First-principles data

β-molybdenum diboride (R-3m) / r²SCAN / net spin moment 0.00 Bohr magnetons per atom
MnCuAgTe2 (Cc) / r²SCAN / theoretical direct band gap 1.33 eV
wurtzite beryllium oxide, gap: HSE06 / the Bethe-Salpeter equation (on r2SCAN's bands, from HSE06's gap) / energy of the lowest optically active exciton (with Eg from HSE06) 8.83 eV
Al2Bi3Te3I2Br7 (Cm) / r2SCAN+D4 / ΔEf -0.81 eV/atom
NiFe3As2 (P4mm) / r²SCAN / net spin moment 0.00 Bohr magnetons per atom
FeCoLaSrO6 (F-43m) / r2SCAN+U / volume 11.3 Å3/atom
RbLiFe2O4 (Pma2) / r2SCAN+U / net spin moment 0.00 Bohr magnetons per atom
Ta2Hf4O13 (Ima2) / r²SCAN / volume 10.5 Å3/atom